Calculated properties

ordered Ge0.1Si0.9 in R3m, Al substituting for Si (AlSi) (site 9 of 9), substitution level 1/36
functional: PBE
remark: doubtful
net spin magnetic moment per cell: 0.467 Bohr magnetons
maximum site-projected spin moment: 0.024 Bohr magnetons

RbCs2 in Fmmm
functional: PBEsol
average volume per atom: 100.1 Å3/atom

Si6Ge5Sn in P3m1, neutral Ge-site vacancy (VGe) (site 1 of 5), 36-atom cell, μ_i = μ_i(pure element)
functional: LDA
remark: doubtful: it includes the strain energy of another functional's geometry
ΔE_f: 2.80 eV

ZnHg2Be in P21
functional: PBE+D3(BJ)
near-Fermi-level density of states (DOS, window half-width ≈ 0.2 eV): 0.272 states/eV per atom

ordered In0.5Ga0.5As0.5Sb0.5 in P3m1, (11-20) slab, 10.7 Å thick film
functional: optB88-vdW
E_vac − E_VBM: 4.99 eV

Ti2Zr4HfN7 in Cm, C substituting for N (CN) (next to 1 Hf, 2 Ti and 3 Zr), with 7.14% carbon
functional: r2SCAN
near-Fermi-level density of states (DOS, window half-width ≈ 0.4 eV): 0.343 states/eV per atom

Cd4PbSe5 in Imm2, (100) slab, 8.9 Å thick film
functional: optB88-vdW
electron affinity (EA): 4.07 eV

MgGeO3 in C2/m, (001) slab, 18.7 Å thick film
functional: LDA
E_vac − E_VBM: 6.56 eV

In6CuAg in C2/m
functional: SevenNet-l3i5 (machine-learned potential)
average volume per atom: 24.9 Å3/atom

PtNiSi2 in Pmc21
functional: optB88-vdW
near-Fermi-level density of states (DOS, window half-width ≈ 0.2 eV): 0.245 states/eV per atom

ordered In0.5Al0.5As0.5Sb0.5 in R3m, neutral As-site vacancy (VAs), 28-atom cell, μ_i = μ_i(pure element)
functional: AM05
remark: doubtful: it includes the strain energy of another functional's geometry
ΔE_f: 1.20 eV

HfSiO4 in Cmmm, (010) slab, 6.6 Å thick film
functional: PBEsol
theoretical smallest direct gap: 2.182 eV